Calculated properties

C$_{3}$FK (P$\bar{3}$m1, #164) was studied in r²SCAN+rVV10, where its density equals 2.25 g/cm³, its energy above competing phases equals 77 meV/atom, its cohesive energy equals 6.10 eV/atom and its states at Fermi level equals 0.00 per eV per atom. TiMnP (P-62m) was studied in DFT-PBE, where its density equals 5.90 g/cm³, its energy above competing phases equals -99 meV/atom, its cohesive energy equals 5.26 eV/atom and its states at Fermi level equals 0.60 per eV per atom. FeH$_{2}$Ti (Cmmm, #65) was studied in DFT-PBE, where its formation energy equals -0.29 eV per atom. Within DFT-r2SCAN, LaMg$_{2}$N$_{3}$Zn (P6$_{3}$/mmc, #194) is found to have a volume of 14.0 Å³ per atom. HfNbO4 (P-1) was studied in r²SCAN+D4, where its magnetic moment equals 0.00 μB per atom. GeLi$_{2}$MnO$_{4}$ (Pmn2$_{1}$, #31) was studied in DFT-HSE06, where its calculated band gap equals 3.93 eV. Within r²SCAN+rVV10, LiTl4Cl5 (P4/m) is found to have a magnetic moment of 0.00 μB per atom. Within r²SCAN+rVV10, Mn$_{2}$NaO$_{4}$Rb (Pmmn, #59) is found to have a volume of 12.4 Å³ per atom. Within DFT-r2SCAN, GePtTh (P6$_{3}$mc, #186) is found to have a density of 12.66 g/cm³, an energy above competing phases of -86 meV/atom, a cohesive energy of 6.37 eV/atom and a states at Fermi level of 0.22 per eV per atom. Within DFT-r2SCAN, CsCu$_{6}$NaS$_{4}$ (P$\bar{1}$, #2) is found to have a formation energy of -0.54 eV per atom. Within DFT-PBE, BC$_{3}$Ce (Amm2, #38) is found to have a volume of 10.7 Å³ per atom. Within DFT-PBE, Na2ZrSe3 (P63/mcm) is found to have a magnetic moment of 0.00 μB per atom.